According to HSE06, a Sn–Fe defect pair (Sn_Ga–Fe_Ga) in GaN (charge 0, spin 2, about Cs symmetry, nucleus: N with 2 Ga at 1.92 Å, 1 Sn at 2.00 Å and 1 Fe at 2.10 Å, 2.1 Å from the atom with the most spin) has a net p spin on the atom (in its PAW sphere) of 0.019 electrons.
According to LAK on r2SCAN geometries, an O atom (neighbours Ga at 1.98 Å (which has 4 O), In at 2.16 Å (6 O), In at 2.33 Å (5 O), In at 2.56 Å (6 O); 2.78 Å from the defect) at interstitial H (charge -1; as H on metal; nearest metals Ga at 1.7 Å, In at 2.2 Å, Ga at 2.8 Å, Zn at 2.9 Å and In at 3.0 Å) in a-InGaZnO (In:Ga:Zn = 2:3:1) (remark: such values missed their lab check; a learned potential made the glass; usually not the lowest form at this charge; includes a lasting rearrangement of the glass) has a quadrupole coupling C_Q of ¹⁷O of 2.67 MHz and a field-gradient asymmetry η of 0.68.
According to r2SCAN, a Zn atom (neighbours O at 1.93, 2.08 and 2.09 Å; H at 1.63 and 2.19 Å; nearest metal Zn at 2.72 Å; 1.63 Å from the defect) at an O vacancy holding two H (charge 0; as two H on metals; the missing O was bonded to 4 Zn; nearest metals Zn at 2.0 Å, Zn at 2.1 Å, Zn at 2.4 Å, Zn at 2.8 Å and Zn at 2.9 Å) in amorphous Ga-Zn-O with Ga:Zn = 1:5 (remark: not checked against measurements; a learned potential made the glass; includes a lasting rearrangement of the glass; with the core hole its sign may differ) has an initial-state Zn 1s binding-energy shift (relative to its element's mean in the defect-free film) of 0.94 eV and an initial-state Zn 1s binding-energy shift (relative to the same atom without the defect) of 0.53 eV.
At the PBEsol on HSE06 geometries level, C on O's site next to Zr on Hf's site in monoclinic HfO2 (P21/c) (charge +1, spin 1/2, on the O site with 3 Hf at a mean 2.08 Å, about C1 symmetry, nucleus: O with 3 Hf at 2.04 to 2.10 Å, 2.75 Å from the atom with the most spin) shows an isotropic ¹⁷O hyperfine coupling a of -9.47 MHz, an axial ¹⁷O hyperfine coupling b (A∥ = a + 2b) of -4.89 MHz, a quadrupole coupling eQVzz/h of ¹⁷O of -0.67 MHz and a net spin on the atom (in its Voronoi cell) of 0.033 electrons.
According to r2SCAN+rVV10, a free-standing (101) film of 6 cation layers cut from tetragonal (P42/nmc) Hf0.5Zr0.5O2 (indexed on a 3.6 × 3.6 × 5.2 Å cell, Hf and Zr in alternate planes, with 2 H2O taken up on each face, doped with 1 Ge for Hf per 45 Å² cell, dopants in the outermost cation layer at the face with the higher vacuum level before doping) (remark: not checked against measurements; sensitive to the arrangement of H; the k-mesh can miss a band edge) has an ionisation energy (face with the higher vacuum level before doping) of 6.79 eV, an ionisation energy (face with the lower vacuum level before doping) of 6.65 eV, an electron affinity (face with the higher vacuum level before doping) of 2.22 eV, an electron affinity (face with the lower vacuum level before doping) of 2.09 eV and a calculated band gap (counting any surface states) of 4.6 eV.
At the r2SCAN+rVV10 level, a Si DB backed by three O atoms near the Si(001)/SiO2 interface (3.1 Å into the amorphous SiO2 from interface 1, total charge 0, reaction: Si• + HCl → Si-Cl + H) (remark: one path at one site in one model; not checked against measurements) shows an energy of the initial state relative to the neutral dangling bond alone and HCl in the gas of -0.52 eV, an energy of the transition state relative to the neutral dangling bond alone and HCl in the gas of -0.06 eV, an energy of the final state relative to the neutral dangling bond alone and HCl in the gas of -0.81 eV and a reaction energy from separated reactants to separated products of -0.68 eV.
At the PBEsol ΔSCF on r2SCAN geometries level, an Al atom (bonded to 1 O at 1.92 Å, 1 C at 2.05 Å and 4 Ti at 2.76 to 3.00 Å; bonded to the added C; in the electrode's outer plane) at interstitial C (0.5 Å outside the electrode's outer plane) in a stack of (001)-oriented monoclinic HfO2 between (001)-oriented Ti3AlC electrodes (remark: atoms' shifts narrowly missed their lab check; one small model of the interface; the stack's own moments are left out) shows a core-level Al 2p binding energy (from the Fermi level, calibrated to one measured line) of 73.27 eV.
According to B3LYP-D4/C-PCM, the transition state in the aqueous cleavage of the Sc-O bond of Sc(OH)2(H2O)-OSi(OH)3 (a cluster model of a silicate of Sc) by water (3 further explicit waters, in pure water, hydrolysis; at this point: Sc-O breaks) has a Sc-O distance (bond to the leaving group) of 3.061 Å and a magnitude of the imaginary frequency of 64 cm-1.
At the DD-PBE0 on HSE06 geometries level, Cd on Si's site in α-quartz SiO2 (P3221) (charge -1, spin 1/2, about C1 symmetry, nucleus: Si with 4 O at 1.57 to 1.64 Å, 4.13 Å from the atom with the most spin) shows a net spin on the atom (in its Voronoi cell) of 0.000 electrons.
At the r2SCAN+rVV10 + harmonic transition-state theory on rescaled r2SCAN geometries and vibrations level, migration of the B interstitial in cubic V (Im-3m) (p(B2H6) = p(H2) = 1 bar, assuming a dilute solution and no compound formation) (remark: the same calculation in r2SCAN missed its lab check on diffusivities; run without spin, though r2SCAN would give the crystal moments; beyond the dilute limit, so only a formal value) shows a log10 of the permeability in atoms/(m s) (100 °C) of 22.4, a log10 of the permeability in atoms/(m s) (400 °C) of 25.1 and a log10 of the permeability in atoms/(m s) (800 °C) of 26.5.
According to r2SCAN, carbon interstitial at the Lomer edge dislocation in cubic C (Fd-3m) (Burgers vector 1/2⟨110⟩, line along ⟨110⟩, glide plane (001), core structure: 5/7 ring, one defect per 10.1 Å of line) (remark: not checked against measurements; the crystal between the cell's cores is strongly sheared) has a transition level above the bulk valence band (+1/0, at the core) of 0.22 eV, a transition level above the bulk valence band (0/-1, at the core) of 2.46 eV, a transition level above the bulk valence band (-1/-2, at the core) of 3.28 eV, a transition level above the bulk valence band (+1/0, in the bulk) of 0.61 eV and a transition level above the bulk valence band (0/-1, in the bulk) of 3.69 eV.
According to r2SCAN + Landauer transport, Cl substituting for Al at the Σ5 (310)[001] symmetric tilt grain boundary in θ-CuAl2 (2.2 solute atoms/nm²) (remark: this method missed its lab check on pure metals' clean boundaries; may include another fault beside the boundary; may not be converged) has a specific resistance added to the clean boundary's of 0.303 fΩ m², a specific resistance of 0.805 fΩ m², a mean electron reflection probability of 42.7 % and a Landauer conductance per area of 0.5299 ×10¹⁵ S/m².